Calculated properties

When an O atom (bonded to 1 In, 1 Ga and 1 Zn; 2.79 Å from the defect) at an O vacancy holding one H (charge +1; as H on metal; the missing O was bonded to 3 In and 1 Ga; nearest metals Ga at 1.9 Å, In at 2.2 Å, In at 2.4 Å, In at 2.6 Å and Zn at 3.3 Å) in InGaZnO₄ (amorphous, low density, 5.53 g/cm³) is calculated with r2SCAN meta-GGA (remark: not checked against measurements; a learned potential made the glass; includes a lasting rearrangement of the glass; without the cell's charged background, about 0.2 eV higher per unit of positive charge; with the core hole its sign may differ), the initial-state chemical shift of the O 1s binding energy from its mean in the defect-free film is -0.46 eV and the initial-state contribution to the O 1s binding energy shift, referenced to the same atom with no defect present is 0.08 eV. When an O atom (bonded to 3 In and 1 Ga; 2.88 Å from the defect) at interstitial H (charge +1; as a hydroxyl; nearest metals In at 2.4 Å, In at 2.8 Å, Zn at 2.8 Å, In at 2.8 Å and In at 2.9 Å) in non-crystalline In–Ga–Zn oxide with [In]:[Ga]:[Zn] = 3:1:1 is calculated with r2SCAN meta-GGA (remark: not checked against measurements; a learned potential made the glass; without the cell's charged background, about 0.2 eV higher per unit of positive charge; with the core hole its sign may differ), the initial-state chemical shift of the O 1s binding energy from its mean in the defect-free film is 0.78 eV and the initial-state contribution to the O 1s binding energy shift, referenced to the same atom with no defect present is 0.22 eV. When an O atom (bonded to 2 In and 1 Zn; to 3 In and 1 Zn without the defect; 3.86 Å from the defect) at an O vacancy holding one H (charge +1; as H on metal; the missing O was bonded to 1 In, 1 Ga and 2 Zn; nearest metals Zn at 2.0 Å, Zn at 2.0 Å, Ga at 2.2 Å, In at 2.9 Å and Zn at 3.1 Å) in non-crystalline In–Ga–Zn oxide with [In]:[Ga]:[Zn] = 2:1:2 is calculated with r2SCAN meta-GGA (remark: not checked against measurements; a learned potential made the glass; includes a lasting rearrangement of the glass; without the cell's charged background, about 0.2 eV higher per unit of positive charge; with the core hole its sign may differ), the initial-state chemical shift of the O 1s binding energy from its mean in the defect-free film is -0.58 eV and the initial-state contribution to the O 1s binding energy shift, referenced to the same atom with no defect present is -0.44 eV. When an O atom (bonded to 1 In and 3 Zn; 3.40 Å from the defect) at an O vacancy (charge +2; the missing O was bonded to 2 In and 2 Zn; nearest metals In at 1.8 Å, Zn at 2.2 Å, Zn at 2.5 Å, In at 2.9 Å and Zn at 3.2 Å) in amorphous In-Zn-O with In:Zn = 1:5 is calculated with r2SCAN meta-GGA (remark: not checked against measurements; a learned potential made the glass; without the cell's charged background, about 0.2 eV higher per unit of positive charge; with the core hole its sign may differ), the initial-state chemical shift of the O 1s binding energy from its mean in the defect-free film is -0.18 eV and the initial-state contribution to the O 1s binding energy shift, referenced to the same atom with no defect present is -0.16 eV. We ran r2SCAN meta-GGA on an O atom (neighbours Ga at 1.85 Å (which has 4 O), In at 2.06 Å (4 O), In at 2.14 Å (5 O); 2.52 Å from the defect) at an O vacancy (charge 0; the missing O was bonded to 4 In; nearest metals In at 1.8 Å, In at 2.2 Å, In at 2.3 Å, In at 2.5 Å and In at 3.7 Å) in non-crystalline In–Ga–Zn oxide with [In]:[Ga]:[Zn] = 5:1:3 (remark: not checked against measurements; a learned potential made the glass; with the core hole its sign may differ) and found that its initial-state chemical shift of the O 1s binding energy from its mean in the defect-free film is 0.29 eV and its initial-state contribution to the O 1s binding energy shift, referenced to the same atom with no defect present is 0.42 eV. We ran r2SCAN meta-GGA on an O atom (bonded to 4 In; 3.88 Å from the defect) at an O vacancy holding one H (charge -1; as H on metal; the missing O was bonded to 2 In and 2 Ga; nearest metals Ga at 2.0 Å, In at 2.1 Å, In at 2.2 Å, Ga at 2.2 Å and In at 3.5 Å) in non-crystalline In–Ga–Zn oxide with [In]:[Ga]:[Zn] = 3:2:1 (remark: not checked against measurements; a learned potential made the glass; metals trap two of the electrons, and in HSE06 such forms are almost never as stable as charge +1; without the cell's charged background, about 0.2 eV higher per unit of positive charge; with the core hole its sign may differ) and found that its initial-state chemical shift of the O 1s binding energy from its mean in the defect-free film is -0.37 eV and its initial-state contribution to the O 1s binding energy shift, referenced to the same atom with no defect present is 0.08 eV. We ran r2SCAN meta-GGA on an O atom (bonded to 1 In, 1 Ga and 1 Zn; 2.50 Å from the defect) at interstitial H (charge -1; as H on metal; nearest metals In at 1.8 Å, Zn at 2.0 Å, In at 2.8 Å, Ga at 2.9 Å and Zn at 3.2 Å) in non-crystalline In–Ga–Zn oxide with [In]:[Ga]:[Zn] = 1:3:2 (remark: not checked against measurements; a learned potential made the glass; usually not the lowest form at this charge; without the cell's charged background, about 0.2 eV higher per unit of positive charge; with the core hole its sign may differ) and found that its initial-state chemical shift of the O 1s binding energy from its mean in the defect-free film is -0.45 eV and its initial-state contribution to the O 1s binding energy shift, referenced to the same atom with no defect present is -0.24 eV. When an O atom (neighbours Zn at 1.95 Å (which has 4 O), In at 2.06 Å (5 O), In at 2.13 Å (6 O)) in amorphous In-Zn oxide (In:Zn = 5:1) (defect-free, quenched sample 2) is calculated with r2SCAN meta-GGA (remark: not checked against measurements; a learned potential made the glass), the initial-state chemical shift of the O 1s binding energy from its mean in the defect-free film is -0.65 eV. When an O atom (bonded to 1 In and 3 Zn; 3.47 Å from the defect) at interstitial H (charge -1; as a hydroxyl; nearest metals In at 2.4 Å, Zn at 2.5 Å, Zn at 2.6 Å, Zn at 2.8 Å and Zn at 2.9 Å) in amorphous In-Zn-O with In:Zn = 1:3 is calculated with r2SCAN meta-GGA (remark: not checked against measurements; a learned potential made the glass; it may ionize in a larger cell; metals trap two of the electrons, and in HSE06 such forms are almost never as stable as charge +1; includes a lasting rearrangement of the glass; without the cell's charged background, about 0.2 eV higher per unit of positive charge; with the core hole its sign may differ), the initial-state chemical shift of the O 1s binding energy from its mean in the defect-free film is 0.28 eV and the initial-state contribution to the O 1s binding energy shift, referenced to the same atom with no defect present is 0.31 eV. We ran r2SCAN meta-GGA on an O atom (bonded to 1 In and 3 Zn; 3.02 Å from the defect) at an O vacancy (charge 0; the missing O was bonded to 2 In and 2 Zn; nearest metals In at 1.8 Å, In at 2.2 Å, Zn at 2.4 Å, Zn at 3.0 Å and Zn at 3.4 Å) in non-crystalline In–Ga–Zn oxide with [In]:[Ga]:[Zn] = 1:1:4 (remark: not checked against measurements; a learned potential made the glass; it may ionize in a larger cell; with the core hole its sign may differ) and found that its initial-state chemical shift of the O 1s binding energy from its mean in the defect-free film is -0.04 eV and its initial-state contribution to the O 1s binding energy shift, referenced to the same atom with no defect present is 0.16 eV. When an O atom (bonded to 4 In; 3.91 Å from the defect) at an O vacancy (charge 0; the missing O was bonded to 4 In; nearest metals In at 1.6 Å, In at 2.1 Å, In at 2.1 Å and In at 2.7 Å) in non-crystalline In₂O₃ is calculated with r2SCAN meta-GGA (remark: not checked against measurements; a learned potential made the glass; it may ionize in a larger cell; with the core hole its sign may differ), the initial-state chemical shift of the O 1s binding energy from its mean in the defect-free film is -0.10 eV and the initial-state contribution to the O 1s binding energy shift, referenced to the same atom with no defect present is -0.06 eV. When an O atom (bonded to 3 Ga; 2.98 Å from the defect) at an O vacancy holding two H (charge +2; as one H on metal and a hydroxyl; the missing O was bonded to 2 Ga and 2 Zn; nearest metals Ga at 1.8 Å, Zn at 2.2 Å, Ga at 2.3 Å, Zn at 2.5 Å and Ga at 3.2 Å) in amorphous Ga-Zn oxide (Ga:Zn = 5:1) is calculated with r2SCAN meta-GGA (remark: not checked against measurements; a learned potential made the glass; without the cell's charged background, about 0.2 eV higher per unit of positive charge; with the core hole its sign may differ), the initial-state chemical shift of the O 1s binding energy from its mean in the defect-free film is 0.07 eV and the initial-state contribution to the O 1s binding energy shift, referenced to the same atom with no defect present is 0.29 eV. We ran r2SCAN meta-GGA on an O atom (bonded to 3 Ga; 2.61 Å from the defect) at interstitial H (charge -1; as H on metal; nearest metals Ga at 1.6 Å, Ga at 1.7 Å, Ga at 2.9 Å, Ga at 3.1 Å and Ga at 3.2 Å) in amorphous In-Ga-Zn oxide (In:Ga:Zn = 1:4:1) (remark: not checked against measurements; a learned potential made the glass; usually not the lowest form at this charge; without the cell's charged background, about 0.2 eV higher per unit of positive charge; with the core hole its sign may differ) and found that its initial-state chemical shift of the O 1s binding energy from its mean in the defect-free film is -0.23 eV and its initial-state contribution to the O 1s binding energy shift, referenced to the same atom with no defect present is -0.05 eV. When an O atom (bonded to 3 Ga; 2.89 Å from the defect) at an O vacancy holding one H (charge -1; as H on metal; the missing O was bonded to 3 Ga; nearest metals Ga at 1.5 Å, Ga at 1.7 Å, Ga at 2.2 Å, Ga at 2.9 Å and Ga at 3.4 Å) in non-crystalline Ga₂O₃ is calculated with r2SCAN meta-GGA (remark: not checked against measurements; a learned potential made the glass; metals trap two of the electrons, and in HSE06 such forms are almost never as stable as charge +1; includes a lasting rearrangement of the glass; without the cell's charged background, about 0.2 eV higher per unit of positive charge; with the core hole its sign may differ), the initial-state chemical shift of the O 1s binding energy from its mean in the defect-free film is 0.07 eV and the initial-state contribution to the O 1s binding energy shift, referenced to the same atom with no defect present is 0.19 eV. When an O atom (bonded to 3 In; 3.57 Å from the defect) at interstitial H (charge -1; as H on metal; nearest metals In at 1.8 Å, In at 1.9 Å, Zn at 3.1 Å, In at 3.3 Å and Ga at 3.3 Å) in non-crystalline In–Ga–Zn oxide with [In]:[Ga]:[Zn] = 4:1:1 is calculated with r2SCAN meta-GGA (remark: not checked against measurements; a learned potential made the glass; usually not the lowest form at this charge; without the cell's charged background, about 0.2 eV higher per unit of positive charge; with the core hole its sign may differ), the initial-state chemical shift of the O 1s binding energy from its mean in the defect-free film is -0.40 eV and the initial-state contribution to the O 1s binding energy shift, referenced to the same atom with no defect present is 0.00 eV. We ran r2SCAN meta-GGA on an O atom (bonded to 2 In, 1 Ga and 1 Zn; 3.13 Å from the defect) at interstitial H (charge -1; as H on metal; nearest metals Zn at 1.6 Å, In at 1.9 Å, In at 3.0 Å, Zn at 3.3 Å and Zn at 3.3 Å) in non-crystalline In–Ga–Zn oxide with [In]:[Ga]:[Zn] = 2:2:1 (remark: not checked against measurements; a learned potential made the glass; usually not the lowest form at this charge; includes a lasting rearrangement of the glass; without the cell's charged background, about 0.2 eV higher per unit of positive charge; with the core hole its sign may differ) and found that its initial-state chemical shift of the O 1s binding energy from its mean in the defect-free film is 0.19 eV and its initial-state contribution to the O 1s binding energy shift, referenced to the same atom with no defect present is 0.12 eV.